Calculated properties

Task: estimate the Meep, on r2SCAN with the gap of HSE06 result for Gd8Sc8W7TeO48 in P1 (gap: HSE06, wavelength: 193, period: 100, width: 28, height: 150).
Answer: WGP extinction ratio at 193 nm 43.5 dB and transmission of the wire grid at 193 nm 33 %